First-principles data

dehydrated a-SiO$_{2}$ surface carrying free OH groups (1.4 per nm²) alongside strained, exposed Si atoms, C atom (in C2H6N; bonded to 3 H and N; one of 2 alike) of reacted SiH(NMe2)3 (split into C4H13N2Si (on O) and C2H6N (on Si)), coverage 0.69 per nm² by r2SCAN on r2SCAN+rVV10 geometries (remark: one small patch, and a learned potential made the glass; the surface is metastable, as it has a lower form; other products may be lower) => C Bader charge (ground state) 0.34 e, Bader atomic charge q(C) in the core-hole final state, hole charge counted -0.75 e, ΔN$_{Bader}$ of the adsorbate (core-hole state minus ground state, overestimates charge transfer) 0.10, full span of initial-state C 1s XPS shifts within the set of like atoms (highest − lowest) 0.24 eV
hydroxylated monoclinic HfO2(-111), with 2.3 terminal OH and 2.3 bridging OH per nm², C atom (bonded to 3 H and N; one of 2 alike) of intact adsorbed 1,3-dimethylimidazol-2-ylidene, coverage 0.76 per nm² by r2SCAN on r2SCAN+rVV10 geometries => C Bader charge (ground state) 0.32 e, Bader atomic charge q(C) in the core-hole final state, hole charge counted -0.75 e, ΔN$_{Bader}$ of the adsorbate (core-hole state minus ground state, overestimates charge transfer) 0.11, full span of initial-state C 1s XPS shifts within the set of like atoms (highest − lowest) 0.05 eV